Compound  System  Theory  Remark  Potential energy (relative to the slab at rest and the projectile far away) [eV]
clean (111)-oriented platinum surface  one impact of a neutral 4 eV Xe atom, incident axis tilted 45° from the surface normal, two top-layer Pt atoms 1.84 and 1.91 Å off axis, slab T = 0 K, at the time step of largest force on the projectile  r²SCAN  not checked against measurements; one trajectory, not a mean  1.42
initially clean buckled-dimer Si(100)-p(2×2) with 10.2 Cl atoms added per nm²  one impact of a neutral 25 eV Ar atom, incident along the normal, aimed at a point 0.1 Å from the middle of the widest gap between the top atoms, on a line that passes 0.29 Å from Cl 1.1 Å below the top and 0.60 Å from Si 3.0 Å below the top, slab at 0 K, at the moment of the greatest force on the projectile  PBEsol on r2SCAN geometries  not checked against measurements; one trajectory, not a mean  12.42
fluorinated m-HfO2(-111) slab with F coverage of 18.3 nm⁻²  one impact of a neutral 15 eV Ar atom, incident along the normal, on a line that passes 1.14 Å from F 1.0 Å above the top and 1.30 Å from Hf 0.5 Å below the top, slab at 0 K, at the moment of the greatest force on the projectile  r²SCAN  not checked against measurements; one trajectory, not a mean  3.84
amorphous SiO2 with 4.1 Si-CH3 per nm²  one impact of a neutral 25 eV Ar atom, incident along the normal, aimed at a point 0.1 Å from the highest Si atom, on a line that passes 1.28 Å from H 1.7 Å above the top and 1.40 Å from C 0.8 Å above the top, slab at 0 K, at the moment of the greatest force on the projectile  r²SCAN  not checked against measurements; one trajectory, not a mean; a learned potential made the glass  13.15
single layer of MoS2  one impact of a neutral 15 eV Ar atom, incident along the normal, on a line that passes 1.44 Å from S at the top and 1.89 Å from S at the top, slab at 0 K, at the moment of the greatest force on the projectile  PBEsol on r2SCAN geometries  not checked against measurements; one trajectory, not a mean  6.84
clean (100)-oriented tungsten surface  one impact of a neutral 8 eV He atom, incident along the normal, on a line that passes 1.18 Å from W at the top and 1.37 Å from W 1.5 Å below the top, slab at 0 K, at the moment of the greatest force on the projectile  PBEsol on r2SCAN geometries  not checked against measurements; one trajectory, not a mean  6.19
pristine Si0.5Ge0.5(100) in the p(2×2) asymmetric-dimer configuration  one impact of a neutral 50 eV Ar atom, incident at 75° from the normal, on a line that passes 1.98 Å from Ge at the top and 1.95 Å from Si 0.9 Å below the top, slab at 0 K, at the moment of the greatest force on the projectile  PBEsol on r2SCAN geometries  not checked against measurements; one trajectory, not a mean  3.65
(0001) plane of graphite  one impact of a neutral 5 eV Ar atom, incident axis tilted 45° from the surface normal, two top-layer C atoms 1.47 and 0.92 Å off axis, slab T = 0 K, at the time step of largest force on the projectile  r2SCAN+rVV10 on r2SCAN geometries  not checked against measurements; one trajectory, not a mean  1.74